First-principles data

Formula  Symmetry  Method  Volume [Å³/atom]
Zr4AlAs  P4/mcc  PET-OMAD-S (machine-learned potential)  20
ZnIn4P4S  R3m  PET-OMAD-S (machine-learned potential)  24
ordered Sn1.5Si0.5S3  R3  rev-vdW-DF2  23
ordered K0.25Na1.75O  Imm2  DFT (r2SCAN)  17
MoCoNi2  Cmcm  r2SCAN+rVV10  11
YScPd  Pnma  DFT (r2SCAN)  23
Cr8N  P42/mnm  DFT (r2SCAN)  11
Al10Co4TaTi  C2/m  r2SCAN+rVV10  14
Ba2Sb4Sn2Sr  C2/m  r2SCAN+rVV10  35
Pd3AuZn4  P4/mmm  DFT (r2SCAN)  14
Cr4Mo3V2  P-3m1  DFT (PBEsol)  13
Ni4Si4Ti2Zr  Immm  DFT (PBEsol)  13
Ag2Au3BiIn2  Fmmm  DFT (PBEsol)  20
Cl6LiRb2Ti  P-3m1  MACE-MPA-0 (machine-learned potential)  28
O2PbZn  P4mm  rev-vdW-DF2  18
Ag2BaHfSe4  I222  PET-OMat-S (machine-learned potential)  29